Simulation summary

Li$_2$LuBiTe$_4$ (P2/m, no. 10) was studied in DFT (PBEsol), where its static permittivity equals 37.4. NaBiHf$_2$O$_6$ (R3, no. 146) (+1% uniaxial strain along [11-20]) was studied in DFT (PBEsol), where its static permittivity equals 31.5. InGaAl3N5 (Imm2, No. 44) was studied in r2SCAN meta-GGA, where its static permittivity equals 9.3. Rb$_2$Li$_2$TeSe (Imma, no. 74) (+1% uniaxial strain along [001]) was studied in r2SCAN meta-GGA, where its static permittivity equals 8.5.